Calculated properties

[DD-RSH-CAM with spin-orbit coupling] Mg3WN4 (Pmn21): theoretical E_g^dir − E_g (DD-RSH-CAM) = 0.20 eV
[DD-RSH-CAM] aluminum oxide Al₂O₃ (Pna2₁): theoretical E_g^dir − E_g (DD-RSH-CAM) = 0.00 eV
[DD-RSH-CAM with spin-orbit coupling] α-Cl₂Zn: theoretical E_g^dir − E_g (DD-RSH-CAM) = 0.00 eV
[DD-RSH-CAM with spin-orbit coupling] BaSrY4O8 (Pmc21): theoretical E_g^dir − E_g (DD-RSH-CAM) = 0.00 eV
[DD-RSH-CAM with spin-orbit coupling] rock-salt BaO (Fm-3m): theoretical E_g^dir − E_g (DD-RSH-CAM) = 0.00 eV
[DD-RSH-CAM with spin-orbit coupling] Ba5Bi2O2 (Ima2): theoretical E_g^dir − E_g (DD-RSH-CAM) = 0.06 eV
[DD-RSH-CAM with spin-orbit coupling] Ca₂O₈P₂Sr (R3̄m): theoretical E_g^dir − E_g (DD-RSH-CAM) = 0.00 eV
[DD-RSH-CAM with spin-orbit coupling] CsBiO2 (C2/c): theoretical E_g^dir − E_g (DD-RSH-CAM) = 0.01 eV
[DD-RSH-CAM with spin-orbit coupling] gallium aluminum oxide GaAlO₃ (Pna2₁): theoretical E_g^dir − E_g (DD-RSH-CAM) = 0.00 eV
[DD-RSH-CAM with spin-orbit coupling] cadmium zinc telluride CdZnTe₂ (I4̄2d): theoretical E_g^dir − E_g (DD-RSH-CAM) = 0.00 eV
[DD-RSH-CAM with spin-orbit coupling] GeLi₂S₃ (Cc): theoretical E_g^dir − E_g (DD-RSH-CAM) = 0.03 eV
[DD-RSH-CAM] 14H-SiC (P3m1): theoretical E_g^dir − E_g (DD-RSH-CAM) = 1.22 eV